Task: estimate the SCAN+rVV10 result for Al2InGa5As7Sb (Pm) (remark: doubtful: it includes the strain energy of another functional's geometry).
Answer: E_form -0.33 eV per atom

Task: estimate the DFT (PBEsol) result for ZnCoSrP (101) (P4/nmm, #129) (7.0 Å film).
Answer: net magnetic moment μ 0.00 μ_B/atom